Simulation summary

We ran scalar-relativistic LDA on an isolated pair of neutral Ga and Ba atoms (lowest electronic state found, spin-unrestricted) (remark: unlike r2SCAN's) and found that its net number of unpaired spins at a separation of 0.8 Å is 1.